Calculated properties

- Hf3Si2 [P4/mbm]: r²SCAN volume 17.9 Å³ per atom
- Y2HfAs3 [P-3m1]: PBEsol (remark: without LO-TO splitting) highest zone-center phonon 223 cm⁻¹
- Mo3Al5 [Fmm2], on the lattice of Ti3Al5: HSE06 theoretical band gap 0.00 eV
- TaTiNb4Si4 [P4/m]: LDA (remark: doubtful: it includes the strain energy of another functional's geometry) formation energy -0.74 eV per atom